- zinc-blende GaAs (space group F-43m), Cl_As defect, charge +1, spin 1/2, about C3v symmetry, nucleus: As with 4 Ga at 2.44 to 2.46 Å, 2.46 Å from the atom with the most spin, mean of 3 alike: HSE06 hybrid DFT (remark: this charge is never the stable one; the isotropic part lacks core polarization; in a test radical the isotropic part was over 25% off the all-electron value) isotropic ⁷⁵As hyperfine coupling a 127 MHz, axial ⁷⁵As hyperfine coupling b (A∥ = a + 2b) 14.8 MHz